r²SCAN gives stannite HgCu<sub>2</sub>SiTe<sub>4</sub> (I-42m) a computed widest DOS gap near the Fermi level E<sub>F</sub> of 0.289 eV and a computed energy of the lowest unoccupied state relative to the highest occupied state of 0.289 eV.